Computed values

formula & theory & remark & d(Ta–N) at the transition state for the bond being cleaved [Å] & imaginary frequency of the transition state (magnitude, rigid slab) [1/cm] & transition-state net Bader charge of the adsorbate [e] & change in forward activation energy on including zero-point energy [eV] \\
\hline
reaction Ta(N(CH3)2)5(NH)* → Ta(N(CH3)2)5* + NH* on N-terminated ε-TaN(10-11) & rev-vdW-DF2 & - & 3.00 & 38 & -1.14 & 0.00 \\
reaction Ta((CH3)3CN)(N(CH3)2)* → Ta((CH3)3CN)* + N(CH3)2* on Si-terminated TaSi2(10-12) & rev-vdW-DF2 & the barrier may be too low, as DFT didn't follow the whole path & 4.07 & 57 & -1.02 & -0.02 \\